Computed values

Al4AuPt (P4/mmm) by PBEsol => volume 17.6 Å³/atom